DFT results

ZrTe (P-6m2), (11-20) surface, 7.6 Å film | DFT-PBE | electron affinity: 3.72 eV
rock-salt ScS (Fm-3m), (110) surface, 7.3 Å film | DFT-r2SCAN | density of states within about 0.2 eV of the Fermi level: 0.506 states/eV per atom
W7Mo (P-4m2), neutral W-on-Mo antisite, 32-atom cell, Mo-rich | AM05 (remark: doubtful: it includes the strain energy of another functional's geometry) | formation energy: -0.10 eV
tetrataenite (NiFe), (110) surface plane, 10.5 Å thick film | DFT (LDA) | magnetic moment: 1.61 μB/atom
ScGaN2 (R-3m, No. 166), Sc-site Ca (Ca_Sc), 25% Ca doping | SCAN | calculated widest gap near the Fermi level: 2.103 eV | calculated gap between filled and empty levels: 0.000 eV
hexagonal close-packed zirconium(0001), 7.7 Å thick film | PBEsol+SOC | calculated band gap: 0.00 eV [experiment: bulk Zr (hexagonal, P63/mmc): band gap 0 eV (a metal, no gap)]
BiSb3Se6, Sb-site Ti (Ti_Sb) (site 1 of 3) in a sheet, 1/6 substitution | DFT-PBEsol (remark: doubtful: the moment doesn't fit the electron count, so bands are partly filled on this k-mesh) | net spin moment of the cell: 0.778 μB | largest spin moment on one atom: 0.451 μB
antifluorite dipotassium selenide(111), 8.6 Å thick film | PBE+D3 | electron affinity: 1.25 eV